Simulation summary

compound; space group; method; crystallographic density Dx [g/cc]; signed distance to the hull of all other phases (positive above) [meV per atom]
Bi8HgGe7Se20; P3m1; DFT (LDA); 7.47; 14